compound  space group  case  theory  remark  result
Ru  P6$_{3}$/mmc  interstitial N paired with Cu substituting for Ru, 96-site cell, d$_{pair}$ = 4.46 Å, 1 host neighbor in common, CN(N–Ru) = 6  PBEsol on rescaled r2SCAN geometries  not checked against measurements; may not be converged with the k-mesh  binding energy (positive if they attract) 0.041 eV
gaseous Ni(vtms)(CO)3  -  name: tricarbonyl(vinyltrimethylsilane)nickel  binary-encounter-Bethe (BEB) theory on G0W0 levels//ωB97X-D3(BJ)  not checked against measurements  electron-impact ionization rate coefficient (Maxwellian electrons, kT = 2 eV) 8.2e-16 m³/s; electron-impact ionization rate coefficient (Maxwellian electrons, kT = 3 eV) 5.9e-15 m³/s; electron-impact ionization rate coefficient (Maxwellian electrons, kT = 5 eV) 3.7e-14 m³/s; electron-impact ionization rate coefficient (Maxwellian electrons, kT = 10 eV) 2e-13 m³/s
interstitial H near the interface of Al2O3 on In0.5Ga0.5As(110)  -  8.0 Å into the In0.5Ga0.5As from interface 2, the lower (110) face of In0.5Ga0.5As against Al2O3, bonded to 1 As at charge +1, bonded to 1 Ga at charge -1  TASK  one site in one model; the same calculation in HSE06 missed its lab check  effective correlation energy U (charge 0) -0.89 eV
H/Si(100)-(2×1) (1 H on each dimer atom)  -  ordered monolayer of the alkene C9H10 (Si-H* + R-CH=CH2 → Si-CH2CH2R*, R = benzyl), 3.38 molecules per square nanometre, with 2 in the computational cell  optB88-vdW on rev-vdW-DF2 geometries  not checked against measurements  reaction energy per molecule (from the uncoated surface and the gas, negative if favourable) -1.97 eV
a-InGaZnO (In:Ga:Zn = 3:2:1)  -  Zn atom (neighbours O at 1.98, 2.01, 2.09 and 2.28 Å; H at 1.74 Å; nearest metal Ga at 3.19 Å; 1.74 Å from the defect) at an O vacancy with one H 2.8 Å away (charge 0; as H on metal; the missing O was bonded to 1 In, 1 Ga and 2 Zn; the metals nearest to the vacant site are Ga at 2.0 Å, In at 2.0 Å, Zn at 2.2 Å, Zn at 2.5 Å and In at 3.6 Å)  r2SCAN meta-GGA  a learned potential made the glass; it may ionize in a larger cell; this form is never the stable one in HSE06  net s spin on the atom (in its PAW sphere) -0.004 electrons; net p spin on the atom (in its PAW sphere) 0.001 electrons; net d spin on the atom (in its PAW sphere) 0.012 electrons
Mo1 Si2  I4/mmm  isolated 2.94 nm thick (110) slab, 13-atomic-layer slab, ordered F adsorption on the top side at a coverage of 5.6 × 10¹⁴ atoms/cm², conduction along [1$\bar{1}$0] at 300 K  PBEsol on rescaled r2SCAN geometries  not checked against measurements  ballistic conductance per width (Fermi level shifted by -0.2 eV) 9.45 G₀/nm; ballistic conductance per width (Fermi level shifted by -0.1 eV) 7.41 G₀/nm; ballistic conductance per width (Fermi level shifted by +0.1 eV) 8.89 G₀/nm; ballistic conductance per width (Fermi level shifted by +0.2 eV) 8.63 G₀/nm
amorphous In-Zn-O with In:Zn = 1:5  -  O atom (bonded to 2 In and 2 Zn; 3.83 Å from the defect) at interstitial H (charge +1; as a hydroxyl; nearest metals Zn at 2.2 Å, Zn at 2.4 Å, Zn at 2.4 Å, Zn at 2.7 Å and In at 2.7 Å)  LAK on r2SCAN geometries  such values missed their lab check; a learned potential made the glass; includes a lasting rearrangement of the glass  quadrupole coupling C_Q of ¹⁷O -2.85 MHz
amorphous In-Zn-O with In:Zn = 1:1  -  O atom (bonded to 2 In and 2 Zn; 2.87 Å from the defect) at an O vacancy holding two H (charge 0; as two H on metals; the missing O was bonded to 3 In; nearest metals In at 1.9 Å, In at 2.3 Å, In at 2.4 Å, Zn at 3.2 Å and Zn at 3.3 Å)  LAK on r2SCAN geometries  such values missed their lab check; a learned potential made the glass; includes a lasting rearrangement of the glass  quadrupole coupling C_Q of ¹⁷O 1.81 MHz
amorphous In-Ga-Zn oxide (In:Ga:Zn = 2:3:1)  -  O atom (neighbours Ga at 1.85 Å (which has 4 O), Zn at 2.02 Å (4 O), Ga at 2.15 Å (6 O), In at 2.17 Å (5 O); 3.77 Å from the defect) at an O vacancy (charge +2; the missing O was bonded to 1 In, 2 Ga and 1 Zn; nearest metals In at 2.0 Å, Ga at 2.0 Å, Zn at 2.2 Å, Ga at 2.4 Å and Ga at 3.4 Å)  r2SCAN with half a core hole  such values missed their lab check; a learned potential made the glass; includes a lasting rearrangement of the glass  shift of the onset of the O K-edge absorption (relative to the same atom without the defect) 0.94 eV; shift of the centroid of the O K-edge absorption (relative to the same atom without the defect) -0.16 eV
distorted, bare (100) slab of cubic TaN  -  N atom (in C12H30N4W; bonded to 2 C and W) of reacted W(NtBu)2(NMe2)2 (split into C10H24N3W (on N and Ta) and C2H6N (on Ta)), coverage = 0.65/nm2  PBEsol ΔSCF on r2SCAN+rVV10 geometries  its lab check passed, but had no case like this; the thin slab distorts; the surface is metastable, as it has a lower form; the slab is probably too thin, so it may be 0.4 eV off; other products may be lower; the hole is probably overscreened in this small cell  core-level N 1s binding energy (from the Fermi level, calibrated to one measured line) 398.94 eV; core-level N 1s binding-energy shift (relative to the substrate's own line) 0.30 eV
a-InGaZnO (In:Ga:Zn = 3:1:1)  -  In atom (bonded to 6 O; 2.80 Å from the defect) at an O vacancy with one H 2.8 Å away (charge -1; as H on metal; the missing O was bonded to 3 In and 1 Ga; the metals nearest to the vacant site are Ga at 1.4 Å, In at 2.0 Å, In at 2.5 Å, In at 3.6 Å and Ga at 3.9 Å)  r2SCAN meta-GGA  not checked against measurements; a learned potential made the glass; metals trap two of the electrons, and in HSE06 such forms are almost never as stable as charge +1; without the cell's charged background, about 0.2 eV higher per unit of positive charge; with the core hole its sign may differ  initial-state In 1s binding-energy shift (relative to its element's mean in the defect-free film) 0.02 eV; initial-state In 1s binding-energy shift (relative to the same atom without the defect) -0.17 eV
cubic Y$_{2}$O$_{3}$  -  N substitutional on O neighboring an Y vacancy (NO–VY), charge 0, C1 symmetry, local vibrational mode: the only one, mainly a stretch of O-N  PBEsol at r2SCAN's lattice  its lab check passed, but had no case like this  harmonic wavenumber 1444 cm-1